Simulation summary

Compound & Symmetry & Case & Method & Calculated band gap [eV] & experiment \\
\hline
Ti$_{3}$SiO$_{8}$ & C2/m & - & optB88-vdW & 1.5 & - \\
K2TaSbO6 & P4/mmm & +3% uniaxial strain along [110], other dimensions held & HSE06@PBE & 2.0 & - \\
titanium tungsten silicide TiWSi$_{4}$ & Cmmm & - & DFT (PBEsol) & 0.0 & - \\
HfS2 & - & sheet, +3% uniaxial strain in its plane, at right angles to a shortest lattice vector & HSE06 hybrid DFT & 2.0 & - \\
InAlO3 & R3m & -2.25% biaxial strain in the (10-10) plane, other dimensions held & DFT-LDA & 2.2 & - \\
AlBNAs & R3m & -2.25% biaxial strain in the (0001) plane & DFT (PBEsol) & 0.0 & - \\
B1 KCl & - & -3.6% biaxial strain in the (001) plane & PBE0@PBE & 7.3 & unstrained KCl (rock salt, Fm-3m): band gap = 8.7 eV (mostly low-temperature values) \\
potassium copper iron bromide K$_{2}$CuFeBr$_{6}$ & P4/mmm & - & DFT (PBEsol) & 0.0 & - \\